DFT results

Compound, System, Functional, Remark, A_iso(¹³C) [MHz], "Dipolar part of the ¹³C hyperfine interaction, (A∥ − A_iso)/2 [MHz]"
4H-SiC, "Fe_i, 4H polytype, charge -1, spin 1/2, about C1 symmetry, nucleus: C with 4 Si at 1.80 to 2.03 Å and 1 Fe at 1.98 Å, 1.98 Å from the atom with the most spin", r²SCAN on HSE06 geometries, in a test radical the isotropic part was over 25% off the all-electron value, 2.62, 5.23